Calculated properties

Compound; Space group; Method; Shear modulus [GPa]; Young's modulus [GPa]
CsHf2Te3Se; P21/m; DFT-LDA; 16; 41